Computed values

## amorphous In-Ga-Zn oxide (In:Ga:Zn = 1:2:1), O atom (bonded to 3 Ga; 3.01 Å from the defect) at interstitial H (charge -1; as H on metal; nearest metals Zn at 1.7 Å, Ga at 1.9 Å, Ga at 2.5 Å, Ga at 2.8 Å and Zn at 3.1 Å)
LAK on r2SCAN geometries results
remark: such values missed their lab check; a learned potential made the glass; usually not the lowest form at this charge; includes a lasting rearrangement of the glass
¹⁷O quadrupole coupling constant (C_Q): 5.52 MHz

## vapor-phase elimination of atomic Cl from SnCl2(OH2) to give SnCl(OH2)
r2SCAN-D4//ωB97X-D3(BJ) results
remark: not checked against measurements
energy required to break the bond at T = 0 K: 4.20 eV

## gas-phase reaction La(vinyl)3 → La(vinyl)2 + vinyl
r2SCAN-D4//PBE0-D3(BJ) results
remark: not checked against measurements
reaction enthalpy for bond cleavage at 298 K: 302.1 kJ mol⁻¹

## Si(111), with one H on each top Si atom, etch step (*Si)3SiF + F2(g) → (*Si)2SiF2 + *SiF (F2 breaking the Si-Si back bond), 1.15 nm² cell
rev-vdW-DF2//r2SCAN+rVV10 results
remark: not checked against measurements
energy of reaction, separated reactants to product: -6.51 eV

## amorphous InGaZnO4, Ga atom (bonded to 5 O; 3.54 Å from the defect) at an O vacancy (charge 0; the missing O was bonded to 1 In, 1 Ga and 1 Zn; nearest metals In at 1.4 Å, Ga at 1.6 Å, Zn at 2.3 Å, Zn at 2.8 Å and Zn at 3.0 Å)
DFT-r2SCAN results
remark: such values missed their lab check; a learned potential made the glass
gallium-71 quadrupolar coupling C_Q: 20.8 MHz
EFG asymmetry parameter η: 0.77

## amorphous In-Zn oxide (In:Zn = 1:2), hydroxyl's H at interstitial H (charge +1)
HSE06 on r2SCAN geometries results
remark: such values missed their lab check, which had only other elements; a learned potential made the glass; some sites aren't minima in HSE06; some sites include a lasting rearrangement of the glass
²H nuclear quadrupole coupling constant C_Q (mean absolute value, 8 sites): 0.218 MHz
lower end of the range of ²H C_Q magnitudes at 8 sites: 0.133 MHz
unsigned quadrupolar coupling C_Q of the ²H nucleus, greatest value among 8 sites: 0.304 MHz
1σ dispersion in the magnitude of C_Q (e²qQ/h) for ²H over 8 sites: 0.062 MHz

## α-cristobalite SiO2(101) with 4.9 Q³ silanols/nm², O atom (in C7H11HfO2; bonded to H and Hf; accepting an H bond from O, donating an H bond to O) of the adsorbed product of the step O-Hf(MeCp)2(OMe)* + H2O → O-Hf(MeCp)(OH)(OMe)* + MeCpH (earlier: Hf(MeCp)2Me(OMe) binds at O-H and loses Me as CH4), adsorption density 0.61 nm⁻²
HSE06 ΔSCF on r2SCAN+rVV10 geometries results
remark: its lab check passed, but had no case like this; the product may have lower forms
O 1s BE (vs. E_vac of the adsorbate-free surface, one-point calibration to experiment): 537.25 eV
O 1s binding energy shift relative to the substrate peak: -0.70 eV

## amorphous HfO2 with 6.7 OH groups/nm², surface Hf atom (bonded to 6 O, and to O of the adsorbate; 3.0 Å below the adsorbate-free surface's top heavy atom) beside the adsorbed product of the step O-H* + MoO2Cl2 → O-MoO2Cl* + HCl, adsorption density 0.84 nm⁻²
r2SCAN ΔSCF on r2SCAN+rVV10 geometries results
remark: its lab check passed, but had no case like this; one small patch, and a learned potential made the glass; its calibration, in a metal, may not carry over; the product may have lower forms; less sure for a transition metal in a compound
Hf 4f7/2 BE (vs. E_vac of the adsorbate-free surface, one-point calibration to experiment): 21.02 eV